Calculated properties

Compound & Case & Method & Remark & Result \\
\hline
a-InGaO (In:Ga = 3:1) & O atom (neighbours In at 2.06 Å (which has 6 O), In at 2.11 Å (6 O), In at 2.20 Å (6 O), In at 2.27 Å (5 O)), pristine structure from quench run 5 & LAK ΔSCF on r2SCAN geometries & not checked against measurements; a learned potential made the glass & core-level O 1s binding-energy shift (relative to its element's mean in the defect-free film) 0.22 eV \\
gas-phase reaction Rh(CH$_{3}$O)$_{2}$Cl + CH$_{3}$OH → Rh(CH$_{3}$O)$_{3}$ + HCl & - & PW6B95-D3(BJ)//ωB97X-D3(BJ) & the same calculation in ωB97M-V missed its lab check on transition metals' reaction enthalpies & reaction enthalpy at 298 K 59.1 kJ/mol \\
intermediate of the gas-phase silylation Hf(N(CH3)2)4 + SiH2Cl2 → Hf(N(CH3)2)3(SiHCl2) + HN(CH3)2 & singlet PES, new H–N bond alongside the initial Hf–N bond, without any other reacting bonds & PBE0-D3(BJ)//ωB97X-D3(BJ) & not checked against measurements & enthalpy at 298 K relative to the separated reactants 0.9 kJ/mol \\
Si(110)–SiO$_{2}$ interface & Si atom (bonded to 3 Si at 2.35 to 2.39 Å and 1 As at 2.45 Å; bonded to the added As; 0.9 Å into the Si from the interface) at a Si dangling bond (backed by two O and one Si) with As in place of the Si (charge 0; 1.5 Å into the amorphous SiO2 from the interface) in a stack & PBEsol ΔSCF on HSE06 geometries & atoms' shifts narrowly missed their lab check; one small model of the interface; the frozen core made Si's shifts 12% too large in test molecules & core-level Si 2p binding-energy shift (relative to the same atom without the defect) 0.11 eV; initial-state part of the Si 2p shift (relative to the same atom without the defect) 0.20 eV; final-state (screening) part of the Si 2p shift (relative to the same atom without the defect) -0.09 eV \\